DFT results

demicheleite-(I) (bismuth sulfide iodide), neutral missing iodine atom (VI), 24-atom cell, from the pure elements; PET-OMat-S (machine-learned potential) (remark: doubtful: it relaxed to a cell whose proportions differ from the given one's by over 8%); formation energy E_f 1.55 eV
RuO2 (P42/mnm), neutral Ru vacancy, 24-atom cell, Ru-rich; PBE; formation energy E_f 2.55 eV
TiMo₃N₄ (P6̄m2, No. 187); LDA; density of states within about 0.4 eV of the Fermi energy 0.428 states/eV per atom
Pb4C3Ge (P-4m2), neutral Pb vacancy (next to 4 C), 32-atom cell; r2SCAN+SOC (remark: doubtful); density of states within about 0.4 eV of the Fermi energy 0.244 states/eV per atom
TaNb (Pm-3m); r2SCAN; density of states within about 0.4 eV of the Fermi energy 1.306 states/eV per atom; modulus of rigidity (Hill average) 49.27 GPa; polycrystalline Young's modulus (Hill) 136.0 GPa; mixing enthalpy (reference states: Nb and Ta, both in space group Im3̄m) 5.972 meV/atom
ordered CdSe₀.₅Te₀.₅ (R3m, No. 160); PBE; calculated energy band gap 0.28 eV
romarchite (stannous oxide), tin-site copper (CuSn), 1 in 16; SevenNet-l3i5 (machine-learned potential) (remark: doubtful: it includes the strain energy of another functional's geometry); energy of substitution 1.99 eV
Ti2PtAu (P4/mmm), neutral H interstitial, 32-atom cell, from the pure elements; PET-OMat-S (machine-learned potential); formation energy E_f -0.05 eV
CdHgSeTe(112̄0) surface (R3m, No. 160), 8.9 Å film; PBE (remark: doubtful: it includes the strain energy of another functional's geometry); E_surf 0.12 J m⁻²
ordered Mg₀.₅Hg₀.₅Se (R3m, No. 160), selenium-site bromine (BrSe) (next to 1 Hg and 3 Mg), 1 in 14; SCAN (remark: doubtful: it includes the strain energy of another functional's geometry); energy of substitution 0.28 eV
Ga₄Al₂N₅P (P3m1, No. 156), neutral missing gallium atom (VGa) (site 2 of 4), 36-atom cell, from the pure elements; PBE; formation energy E_f 3.96 eV
TiSiO₄ (titanium orthosilicate) (Cmmm, No. 65); PBE; calculated smallest direct gap 1.143 eV
PtNi₂Cu₂Al₅(112̄0) surface (P3m1, No. 156), 4.0 Å film; LDA; E_surf 1.71 J m⁻²
As₂Se₃ (arsenic(III) selenide) (P2₁/c, No. 14), atomically thin sheet, 1 layer; HSE06; calculated energy band gap 2.22 eV; vs lab value: bulk As2Se3 (P21/c): band gap 2.1 eV (crystalline)
Si2GeSn (R3m), (11-20) surface, 4.1 Å film, hydrogen-capped; PBEsol; IP 5.00 eV
ordered W₀.₅Mo₀.₅S₂ (Cm, No. 8); PBE+D3(BJ); V/N 17.3 Å^3/atom
ordered GaP₀.₅As₀.₅ (Cm, No. 8), neutral copper at an interstitial site (Cuᵢ), under -0.75% of biaxial strain in the (11-20) plane ({110} on the underlying cubic axes), 36-atom cell, from the pure elements; PW91 (remark: doubtful: it includes the strain energy of another functional's geometry); formation energy E_f 2.24 eV
GeHfSiO₆ (P2, No. 3); PBEsol; volumetric mass density 3.778 g cm⁻³; nearest-neighbor distance averaged over all atoms 1.706 angstrom; lattice parameter along the a axis 5.356 angstrom; unit-cell parameter b 6.134 angstrom; c lattice constant 5.649 angstrom; conventional unit cell angle β 117.3 °
β-BaZn2As2 (I4/mmm), neutral Zn vacancy, 25-atom cell, from the pure elements; PET-OMat-S (machine-learned potential); formation energy E_f 1.24 eV
cadmium tin diphosphide chalcopyrite(110) surface, 4.2 Å film; r2SCAN; E_surf 0.59 J m⁻²
rutile hafnium dioxide(110) surface, 6.9 Å film; HSE06; calculated energy band gap 5.59 eV; vs lab value: bulk HfO2 (monoclinic, P21/c): band gap 5.7 eV
Ge2N2O (Cmc21), (010) surface, 5.8 Å film; PBEsol; electron affinity 4.83 eV
Pt2Mo-type VNi₂(010) surface (Immm, No. 71), 3.5 Å film; PBEsol; electron work function 4.70 eV
Ta₃CN₂(010) surface (Amm2, No. 38), 18.3 Å film; rev-vdW-DF2 (remark: doubtful: it includes the strain energy of another functional's geometry); E_surf 3.60 J m⁻²
CaHfO₂F₂ (R3m, No. 160), neutral hafnium self-interstitial (Hfᵢ), 24-atom cell, from the pure elements; SevenNet-0 (machine-learned potential); formation energy E_f 6.93 eV
Mo2S3Se (Pm); r2SCAN+D3(BJ); orientationally averaged effective hole mass (harmonic average) 0.774 mₑ
YCl (yttrium monochloride) (R3̄m, No. 166); vdW-DF-C09; density of states within about 0.2 eV of the Fermi energy 1.616 states/eV per atom; average v_F 0.928 10⁵ m/s
MoAg (P2₁/m, No. 11); MACE-MPA-0 (machine-learned potential); bulk modulus K 136 GPa
PdSe2 (Pa-3), (111) surface, 3.6 Å film; PBE; nearest-neighbor distance averaged over all atoms 2.386 angstrom; geometric slab thickness excluding atomic radii 1.812 angstrom; min. internuclear distance 2.333 angstrom
LiNH₂O₃ (P2₁/c, No. 14), atomically thin sheet, 1 layer; r2SCAN (remark: doubtful); orientationally averaged effective hole mass (harmonic average) 4.157 mₑ
Zn₃S₂Se(100) surface (Imm2, No. 44), 7.7 Å film; LDA; electron affinity 3.94 eV
K₂MoO₄ (potassium molybdate(VI)) (Fd3̄m, No. 227), molybdenum-site vanadium, 25% V; r2SCAN; total spin moment per cell 1 Bohr magnetons; largest on-site spin moment 0.245 Bohr magnetons